Simulation summary

[r2SCAN+rVV10] Cl2MgP2Si2 [R-3m]: V/N = 21.4 Å³ per atom
[r2SCAN, from the optical spectrum] tin sesquiselenide [P-3m1]: conduction-electron plasma energy = 3.15 eV
[r²SCAN] Sc6Au5 [Immm], (013) surface: γ_surf = 1.22 J m-2
[a thermal average over PBEsol's bands (fitted to HSE06's)] HgBeSe2 [I-42d], carriers: electrons: HSE06 conductivity effective mass of electrons = 0.170 m0
[r²SCAN] Y3C2 [P-3m1]: calculated density = 4.54 g/cm^3, E_compound − E_competing phases = 10 meV atom⁻¹, cohesive energy (E_coh) = 5.94 eV/atom, DOS at E_F = 0.32 per eV per atom
[Boltzmann equation in r2SCAN] Se8V4Zn [F-43m], temperature: 300 (remark: without scattering by spins): average lattice thermal conductivity at 300 K (r2SCAN) = 8.8 W/(m K), lattice thermal conductivity along the least conductive direction at 300 K (BTE, r2SCAN) = 8.76 W/(m K), κ_ph anisotropy ratio (max/min, 300 K, r2SCAN-BTE) = 1.00
[r2SCAN+U] Ho3Ni2TaO9 [P21/c]: calculated density = 9.08 g/cm^3, E_compound − E_competing phases = 29 meV atom⁻¹
[r²SCAN] SrMn2GaAs3 [R3m]: V/N = 23.5 Å³ per atom
[r²SCAN] Sc2MgAl5 [P4/mmm], spin-orbit: if heavy: ρ(300 K) for 8 nm × 8 nm wire (r2SCAN, SOC-corrected where applicable) = 24.2 μΩ-cm, phonon-limited resistivity–density product at 300 K = 23.9 μΩ cm g/cm³
[G0W0 from r2SCAN] SScSe2 [Cmcm]: G0W0 electron inelastic mean free path at 5 eV = 1.8 nm, quasihole lifetime at 2 eV from one-shot GW = 19.0 fs, G0W0 hole inelastic mean free path at 2 eV = 9.1 nm
[r²SCAN] Cu2O2Zn [P41212]: shear elastic modulus = 26 GPa, Young's modulus (Y) = 73 GPa
[HSEsol] CdAu2SnS4 [C2/c]: total magnetic moment per atom = 0.00 μB/atom
[HSE] AlC2N [R3m]: theoretical bandgap energy = 3.15 eV
[r²SCAN] AlMg2N4Sb [I-4], (102)-oriented surface (remark: may be polar): γ_surf = 2.14 J m-2
[Boltzmann equation in the hybrid HSE06] O3-NaO2Sc, temperature: 300: orientation-averaged phonon thermal conductivity at 300 K calculated with the HSE06 hybrid functional = 12.2 W/(m K), smallest principal value of the HSE06 BTE lattice thermal conductivity tensor at 300 K = 6.58 W/(m K), ratio of largest to smallest principal lattice thermal conductivity at 300 K from the phonon Boltzmann equation at the HSE06 level = 2.29, mean frequency-normalised phonon linewidth at 300 K from HSE06 Boltzmann transport = 1.71 %, fractional contribution of the wave-like channel to κ_ph at T = 300 K (BTE, HSE06 force constants) = 1.86 %
[r²SCAN] PbHgO3 [R-3c]: V/N = 14.1 Å³ per atom
[phonons alone in r2SCAN, at 300 K] Ag4BaZn [P-6m2], spin-orbit: if heavy: intrinsic (phonon-limited) resistivity ρ at 300 K = 14.83 μΩ-cm, electron MFP at 300 K (r²SCAN, incl. SOC correction if any) = 10.2 nm
[r²SCAN] In3S6Sc [P-31c], (10-10)-oriented surface: γ_surf = 0.30 J m-2
[r2SCAN+rVV10] NbON [Pca21]: total magnetic moment per atom = 0.00 μB/atom
[Boltzmann equation in r2SCAN] O9P2Sn2 [Pnma]: off-diagonal fraction κ_OD/κ_L at 300 K (BTE, r2SCAN) = 22.56 %, ⟨Γ/ω⟩ (phonon BTE, r2SCAN, 300 K) = 3.28 %
[r²SCAN] Ag6MoO8Si [I41/amd]: shear elastic modulus = 23 GPa, Young's modulus (Y) = 63 GPa
[r²SCAN] MgN2Zn2 [P-3m1]: total magnetic moment per atom = 0.00 μB/atom
[phonons at Γ and the response to a field (r2SCAN+rVV10)] ordered Mg0.75Cd0.25Sb2 [C222]: static dielectric constant used in AMSET = 18.8, effective energy of the polar optical phonons = 16 meV
[r2SCAN+rVV10] Au2PdTe6 [P-31m]: total magnetic moment per atom = 0.00 μB/atom
[r2SCANh] S24Sb9Sc7 [P1]: theoretical E_g^SOC = 1.97 eV, calculated density = 3.92 g/cm^3, E_compound − E_competing phases = 55 meV atom⁻¹
[r2SCAN+rVV10] ordered GeSe0.5S0.5 [Pmc21]: bulk modulus B_0 = 30 GPa
[r2SCAN+U] O2TeTi2 [C2]: V/N = 14.8 Å³ per atom
[HSE] F10Si3 [C2]: total magnetic moment per atom = 0.00 μB/atom
[Boltzmann equation in r2SCAN+U] Na2NiO4Pb [P2/c], temperature: 300 (remark: without scattering by spins): mean phonon thermal conductivity κ_ph at 300 K calculated using r2SCAN with a Hubbard U correction = 4.51 W/(m K), κ_lat along the lowest-conductivity axis (T = 300 K, BTE, r²SCAN+U) = 3.41 W/(m K), ratio of κ_ph along the most conductive direction to that along the least conductive (300 K, Boltzmann equation, r²SCAN+U) = 1.65
[GGA-PBEsol] Sc6Zr2HC6O [Fm-3m]: shear elastic modulus = 133 GPa, Young's modulus (Y) = 321 GPa
[r²SCAN] Ag2PdO3 [Imma]: calculated density = 6.07 g/cm^3, E_compound − E_competing phases = 226 meV atom⁻¹, cohesive energy (E_coh) = 3.17 eV/atom
[r2SCAN+rVV10] N2Na3NbO6Sc4 [R-3m]: heat of formation = -2.82 eV/atom